Calculations on Cr on Mg's site in MgO (space group Fm-3m) (charge +1, spin 3/2, about Oh symmetry, nucleus: Cr with 6 O at 2.02 Å, part of the defect and with the most spin) with PBEsol on HSE06 geometries (remark: transition-metal guests' couplings missed their lab check; the orbital term is left out, and may be large) yield an isotropic ⁵³Cr hyperfine coupling a of 27.7 MHz and an axial ⁵³Cr hyperfine coupling b (A∥ = a + 2b) of 0.00 MHz.
Calculations on a Cr dopant on a B site in c-BN (charge -1, spin 2, about Cs symmetry, nucleus: Cr with 4 N at 1.84 to 1.87 Å, part of the defect and with the most spin) with DD-PBE0 on HSE06 geometries (remark: transition-metal guests' couplings missed their lab check; the orbital term is left out, and may be large) yield an isotropic ⁵³Cr hyperfine coupling a of 15.8 MHz and an axial ⁵³Cr hyperfine coupling b (A∥ = a + 2b) of 6.68 MHz.